Computed values

[r2SCAN] Pb4CdSe2Te3 (R3m, #160): conduction-band effective mass = 0.19 mₑ
[CAM-B3LYP] CaFeAs2O6 (R3): calculated energy band gap = 4.21 eV
[SevenNet-0 (machine-learned potential)] SiC2N4 (Pn-3m, #224), +3.6% biaxial strain in the (111) plane, other dimensions held: energy relative to the unstrained structure = 31.21 meV atom⁻¹, direction-averaged in-plane stress σip (positive for tension) = 6.361 GPa
[LDA] Ti2Ag2CoCuAl2 (P-4m2, #115) (remark: without LO-TO splitting): highest Γ-point phonon frequency = 310 cm^-1
[LAK] SrCa4Bi2O2 (Pmm2, #25): ΔHf = -1.85 eV per atom
[PBEsol] LaLuAl2O6 (P4/mmm, #123), at 6 GPa: conduction-band effective mass = 0.47 mₑ
[r²SCAN+D3(BJ)] WMo2Se4Te2 (P3m1, #156), +3.6% uniaxial strain along [11-20]: volume per atom = 23.2 A^3/atom
[HSE06] AlB2-type niobium diboride, +1.5% shear strain between [11-20] and [0001]: density of states within about 0.2 eV of the Fermi energy = 0.276 states/eV per atom, ⟨vF⟩ = 10.32 10⁵ m/s
[MS0] Sr2Ag2ZrSe4S (Cm, #8): ΔHf = -1.34 eV per atom
[PET-MAD-S 1.6 (machine-learned potential)] Nb3Mo13 (Amm2, #38): Voigt–Reuss–Hill shear modulus = 84.39 GPa, E_Hill = 216.2 GPa, Poisson's ratio (Voigt–Reuss–Hill average) = 0.281, speed of sound (longitudinal, polycrystalline) = 5.308 km s⁻¹, isotropic aggregate VS = 2.928 km s⁻¹, θD from the mean sound velocity = 384.8 K
[LDA] MgCdGe (F-43m, #216), +1.5% uniaxial strain along [111]: energy relative to the unstrained structure = 0.795 meV atom⁻¹, σ (uniaxial, tension positive) = 0.967 GPa
[MACE-MPA-0+D3(BJ) (machine-learned potential)] Rb4OsO4 (C2/m, #12): bulk elastic modulus = 31 GPa
[mBJ] HZn2PSe5 (P-1, #2): calculated energy band gap = 2.41 eV
[HSE06+BSE] AlGaO3 (R3c, #161): BSE refractive index at 589 nm = 1.981
[WC] VMn2 (Fd-3m, #227): density of states within about 0.2 eV of the Fermi energy = 1.765 states/eV per atom
[MS-PBEl] Hf4Si2AsS (P-6m2, #187): spectral reflectance at 589 nm = 50.72 %, RI at 193 nm = 1.643, optical extinction coefficient at a wavelength of 193 nm = 2.472